Simulation summary

With rev-vdW-DF2, we obtain for monoclinic Fr2Au6SeS3 [Cm] (remark: doubtful: it includes the strain energy of another functional's geometry) a ΔH_mix relative to FrAu3Se2 (P-3m1) and FrAu3S2 (P-3m1) of 1.647 meV atom⁻¹.